TaVPt6 (space group Pmm2) by WC -> calculated bandgap 0.0 eV